According to PBEsol with a finer k-mesh on r2SCAN+rVV10 geometries, a shorted capacitor of tetragonal (P4mm) BaTiO3 (001) between Ru(0001) electrodes (11 cation planes thick, ending in BaO, hcp Ru strained to fit the film, single domain) (remark: the same calculation in HSE06 missed its lab check; an interface reacted) has a Φ_n (P pointing away from the interface) of 0.45 eV, a Schottky barrier for electrons Φ_Bn (P toward the contact) of 0.59 eV, an E_F − E_V at the interface that the polarisation points away from of 1.37 eV and a Schottky barrier for holes Φ_Bp (P toward the contact) of 1.23 eV.
According to HSE06 band edges on the r2SCAN+rVV10 line-up, a shorted capacitor of wurtzite GaN (0001) between IrO2-ended SrIrO3(001) electrodes (8 cation planes thick, cubic perovskite SrIrO3 strained to fit the film, single domain) (remark: this method missed its lab check; an electrode reconstructed; an interface reacted; sensitive to spin; in GaN, electron barriers came out too high and hole barriers too low) has a Φ_n (P pointing away from the interface) of 1.65 eV, a Schottky barrier for electrons Φ_Bn (P toward the contact) of 1.48 eV, an E_F − E_V at the interface that the polarisation points away from of 1.61 eV and a Schottky barrier for holes Φ_Bp (P toward the contact) of 1.78 eV.
At the PBEsol on r2SCAN+rVV10 geometries level, a shorted capacitor of polar (Pca21) ZrO2 (001) between W(110) electrodes (8 cation planes thick, bcc W strained to fit the film, abrupt single-domain model, polarization counted from cubic fluorite, with 1/2 N added for each outermost cation at its top interface, polarized away from the top interface) (remark: the same calculation in HSE06 missed its lab check) shows a Φ_n (P pointing away from the interface) of 1.23 eV, a Schottky barrier for electrons Φ_Bn (P toward the contact) of 1.61 eV, an E_F − E_V at the interface that the polarisation points away from of 2.62 eV and a Schottky barrier for holes Φ_Bp (P toward the contact) of 2.24 eV.
At the LDA on r2SCAN+rVV10 geometries level, an orthorhombic (Pca2_1) Hf₀.₅Zr₀.₅O₂(001) ferroelectric capacitor with Ti-terminated TiN(111) electrodes at zero bias (8 cation planes thick, ordered alloy, rock-salt TiN strained to fit the film, single domain, polarization counted from cubic fluorite, with Ge in place of all the outermost cations at its top interface, polarized away from the top interface) (remark: the same calculation in HSE06 missed its lab check; an interface reacted; the film became distorted at an interface) shows a Φ_n (P pointing away from the interface) of 2.11 eV, a Schottky barrier for electrons Φ_Bn (P toward the contact) of 0.35 eV, an E_F − E_V at the interface that the polarisation points away from of 1.91 eV and a Schottky barrier for holes Φ_Bp (P toward the contact) of 3.67 eV.
At the PBEsol with a finer k-mesh on r2SCAN+rVV10 geometries level, a shorted metal-ferroelectric-metal structure of Pca2_1 Hf₀.₅Zr₀.₅O₂(111) with Ru(0001) as top and bottom electrodes (6 cation planes thick, ordered alloy, hcp Ru strained to fit the film, abrupt single-domain model, polarization counted from cubic fluorite, with Mg in place of all the outermost cations and 1 O removed for each outermost cation at its top interface, polarized away from the top interface) (remark: the same calculation in HSE06 missed its lab check) shows a Φ_n (P pointing away from the interface) of 2.56 eV, a Schottky barrier for electrons Φ_Bn (P toward the contact) of 1.69 eV, an E_F − E_V at the interface that the polarisation points away from of 1.44 eV and a Schottky barrier for holes Φ_Bp (P toward the contact) of 2.31 eV.
According to PBEsol on r2SCAN+rVV10 geometries, a metal-ferroelectric-metal stack of (111)-oriented Pca2_1 Hf₀.₅Zr₀.₅O₂ and Pt(111) electrodes at zero bias (6 cation planes thick, ordered alloy, fcc Pt strained to fit the film, abrupt single-domain model, polarization counted from cubic fluorite, with 1/2 N added for each outermost cation at its top interface, polarized toward the top interface) (remark: the same calculation in HSE06 missed its lab check; an electrode reconstructed) has a Φ_n (P pointing away from the interface) of 2.09 eV, a Schottky barrier for electrons Φ_Bn (P toward the contact) of 1.83 eV, an E_F − E_V at the interface that the polarisation points away from of 1.96 eV and a Schottky barrier for holes Φ_Bp (P toward the contact) of 2.22 eV.
According to HSE06 band edges on the r2SCAN+rVV10 line-up, a shorted capacitor of wurtzite Zn0.67Mg0.33O (0001) between Rh(111) electrodes (8 cation planes thick, ordered alloy with zigzag chains of the rarer cation, fcc Rh strained to fit the film, abrupt single-domain model) (remark: this method missed its lab check; a band edge is near the Fermi level in r2SCAN+rVV10, so carriers may spill into the film) has a Φ_n (P pointing away from the interface) of 0.66 eV, a Schottky barrier for electrons Φ_Bn (P toward the contact) of 1.22 eV, an E_F − E_V at the interface that the polarisation points away from of 2.79 eV and a Schottky barrier for holes Φ_Bp (P toward the contact) of 2.23 eV.
According to PBEsol on r2SCAN+rVV10 geometries, a shorted metal-ferroelectric-metal structure of Pca2_1 HfO₂(001) with W(110) as top and bottom electrodes (8 cation planes (abrupt, single domain), bcc tungsten strained to the film, P with respect to cubic fluorite, 1/2 O vacancy and 1/2 N addition per outermost cation at the top interface, P pointing toward the top interface) (remark: the same calculation in HSE06 missed its lab check) has a Φ_n (P pointing away from the interface) of 1.46 eV, a Schottky barrier for electrons Φ_Bn (P toward the contact) of 1.18 eV, an E_F − E_V at the interface that the polarisation points away from of 2.91 eV and a Schottky barrier for holes Φ_Bp (P toward the contact) of 3.19 eV.
At the PBEsol with a finer k-mesh on r2SCAN+rVV10 geometries level, an orthorhombic (Pca2_1) ZrO₂(001) ferroelectric capacitor with Ti-terminated TiN(111) electrodes at zero bias (thickness: 8 cation planes, electrodes: TiN (B1) strained to the film, model: abrupt single-domain, P reference: cubic fluorite) (remark: the same calculation in HSE06 missed its lab check; a band edge is near the Fermi level in r2SCAN+rVV10, so carriers may spill into the film; electrons in the film probably pin an interface's barrier) shows a Schottky barrier for electrons Φ_Bn (P toward the contact) of 0.26 eV.
At the HSE06 band edges on the r2SCAN+rVV10 line-up level, an orthorhombic (Pca2_1) Hf₀.₅Zr₀.₅O₂(001) ferroelectric capacitor with O-terminated RuO₂(100) electrodes at zero bias (8 cation planes thick, ordered alloy, rutile RuO2 strained to fit the film, abrupt single-domain model, polarization counted from cubic fluorite, with 1/2 O added for each outermost cation at its top interface, polarized toward the top interface) (remark: this method missed its lab check) shows a Φ_n (P pointing away from the interface) of 4.06 eV, a Schottky barrier for electrons Φ_Bn (P toward the contact) of 4.51 eV, an E_F − E_V at the interface that the polarisation points away from of 1.74 eV and a Schottky barrier for holes Φ_Bp (P toward the contact) of 1.29 eV.
According to PBEsol with a finer k-mesh on r2SCAN+rVV10 geometries, a short-circuited Pt(111)/wurtzite Al₀.₆₇Sc₀.₃₃N(0001)/Pt(111) capacitor (8-cation-plane film, zigzag-chain ordered alloy, fcc Pt electrodes strained in-plane to match the film, sharp interfaces, single domain, Ru monolayer in place of the interfacial Pt plane of the top electrode, P directed away from the top interface) (remark: the same calculation in HSE06 missed its lab check; an electrode reconstructed) has a Φ_n (P pointing away from the interface) of 1.32 eV, a Schottky barrier for electrons Φ_Bn (P toward the contact) of 1.90 eV, an E_F − E_V at the interface that the polarisation points away from of 1.56 eV and a Schottky barrier for holes Φ_Bp (P toward the contact) of 0.98 eV.
At the RPBE on r2SCAN+rVV10 geometries level, a wurtzite-phase Al₀.₆₇Sc₀.₃₃N (0001) layer between two grounded Ti-terminated TiN (111) contacts (8-cation-plane film with zigzag chains of the minority cation, rock-salt TiN strained to the film lattice, abrupt single-domain model, top interface with Ru substituted for the electrode's first-plane metal, P directed away from it) (remark: the same calculation in HSE06 missed its lab check; the electrode is strained by up to 5.6%; an electrode reconstructed) shows a Φ_n (P pointing away from the interface) of 1.51 eV, a Schottky barrier for electrons Φ_Bn (P toward the contact) of 1.48 eV, an E_F − E_V at the interface that the polarisation points away from of 1.47 eV and a Schottky barrier for holes Φ_Bp (P toward the contact) of 1.50 eV.